Calculated properties

Compound, System, Method, Remark, E_vac − E_VBM [eV]
Ti₂S₃Se, "ultrathin sheet, +1% uniaxial strain along the shortest lattice vector", DFT (PBE), doubtful, 6.46